Calculated properties

the reaction AlH2(N(CH3)2)* → AlH(N(CH3)2)* + H* on Mo(110) was studied in harmonic transition-state theory on r2SCAN+rVV10//rev-vdW-DF2 (remark: the same calculation in rev-vdW-DF2 missed its lab check on barriers; a bond is so stretched that an adsorbate may be little more than its pieces), where its log10 of the site-normalized backward rate constant in s⁻¹ at unit coverages, 300 °C equals 10.5.